First-principles data

Ru(0001), with a quarter layer of O in hcp hollows (2×2), etch step HCl(g) → Cl (on 1 Ru) + H (on 1 O) (HCl splitting its H-Cl bond, starting over Ru and O), surface area of 1.01 nm² per cell
functional: RPBE//r2SCAN+rVV10
remark: not checked against measurements
reactant adsorption energy before reaction (negative means binding): -0.02 eV
energy of the product relative to the separated reactants: -0.38 eV